Computed values

| Formula | Symmetry | Case | Theory | Remark | Result |
|---|---|---|---|---|---|
| Mo1 Te4 W1 | - | P at the Te position (P_Te) (site 2 of 4) in a sheet, 12.5% P | DFT-PBE | doubtful | work function φ 4.63 eV |
| BaFeCoAs2 | I-4m2 | (100) surface, 3.9 Å film | optB86b-vdW | doubtful: it includes the strain energy of another functional's geometry | surface energy σ 1.32 J/m² |
| C5 W6 | C2/m | - | DFT-PBEsol | - | smallest interatomic separation 2.120 Å |
| As1 Ge1 Se1 | - | In at the Ge position (In_Ge) (site 2 of 2) in a sheet, 1 in 8 | r2SCAN+D3(BJ) | - | ionization energy 5.86 eV |
| C40 TaSi₂ | P6₄22 | - | DFT-PBE | - | N(E) within ~0.2 eV of E_F 0.358 states/eV per atom |
| A15 Mo₃Ge | - | - | DFT-PBE | - | N(E) within ~0.4 eV of E_F 0.525 states/eV per atom |
| orthorhombic OsB₂ | Pmmn | Pt at the Os position (Pt_Os), 1 in 8 | MACE-MPA-0 (machine-learned potential) | - | ΔE_sub 1.21 eV |
| Na2 Te1 | Fm-3m | (111) surface, 12.3 Å film | MACE-MPA-0 (machine-learned potential) | - | surface energy σ 0.21 J/m² |